Simulation summary

## MgO, (F_O + V_Mg) complex
hybrid DFT (HSE06) results
binding energy of the complex (energy cost of separating the pair) for (F_O–V_Mg)•• formed from F_O• + V_Mg•: 0.36 eV
binding energy of the complex (energy cost of separating the pair) for (F_O–V_Mg)• formed from F_O• + V_Mg×: 0.69 eV
binding energy of the complex (energy cost of separating the pair) for (F_O–V_Mg)× formed from F_O• + V_Mg′: 1.14 eV
binding energy of the complex (energy cost of separating the pair) for (F_O–V_Mg)′ formed from F_O• + V_Mg′′: 1.45 eV

## RbH₂PO₂ in Pnma, F_O center
r²SCAN with HSE06 band edges results
(+/−) charge transition level above the VBM: 3.88 eV
(+/−) charge transition level below the CBM: 2.90 eV

## Ag₂HgGeTe₂Se₂ in C2, (110) surface, terminated by half a plane of Hg over Se, from the bulk band edges
r²SCAN+rVV10 results
EA: 4.82 eV

## iron pyrite (FeS₂), (100) surface, terminated by S over Fe, from the bulk band edges
hybrid DFT (HSE06) results
EA: 4.04 eV

## Ba₂SrWO₆ in C2/m, Hᵢ center
r²SCAN with HSE06 band edges results
(+/0) charge transition level above the VBM: 3.79 eV
donor ionization energy (+/0): 0.51 eV

## TaW₇ in P4/mmm, dilute Cu solute
DFT (r2SCAN) results
remark: it replaces W
solution energy at the solubility limit: 1.83 eV
solute relaxation volume: -2.8 Å³ per solute atom

## Sr₃LaP₃ in P2₁3, (210) surface, terminated by SrLa over P
r²SCAN+rVV10 results
outward shift δz of outer La atoms with respect to mid-slab: 0.01 Å
outward shift δz of outer Sr atoms with respect to mid-slab: 0.02 Å

## HfSiO₄ in I4₁/amd, (B_Si + B_Si) complex
hybrid DFT (HSE06) results
remark: the host may rearrange around B_Si–B_Si(+1); a lower state of B_Si–B_Si(+1) may be missing
(+/2−) charge transition level above the VBM: 1.62 eV
(+/2−) charge transition level below the CBM: 5.62 eV

## InGaZnO₄, Ca interstitial migration, ordered crystalline, q=+2
RPA+ on HSE06's orbitals results
remark: this method missed its lab check
activation energy for migration along [0 1 0]: 1.43 eV

## clinopyroxene ZnSiO₃, F_O center, 8f position, fractional coordinates 0.12, 0.26, 0.13, synthesis conditions most favouring the defect
r²SCAN with HSE06 band edges results
formation energy for E_F in the middle of the band gap: -0.03 eV

## wolframite-type InVO₄ in P2/c, F_O center, 4g site at (0.29, 0.4, 0.04)
r²SCAN with HSE06 band edges results
remark: further charges may be stable
E_ZPL (hole capture, initial charge 0): 2.56 eV
Franck–Condon shift for hole capture at charge 0: 0.64 eV
⟨ħω⟩ (h⁺ capture, initial q = 0): 77 meV
Huang–Rhys factor (lower bound) for hole capture in the 0 charge state: 8.3
classical barrier ΔE_b for non-radiative hole capture in the 0 charge state: 1.44 eV
luminescence peak if a centre of charge 0 captures a hole radiatively: 1.92 eV

## Lu₆WO₁₂ in R3̄, Hᵢ center
DD-RSH-CAM results
(+/0) charge transition level above the VBM: 4.08 eV
donor ionization energy (+/0): 1.50 eV
acceptor ionization energy (0/−): 5.07 eV
(0/−) charge transition level below the CBM: 0.50 eV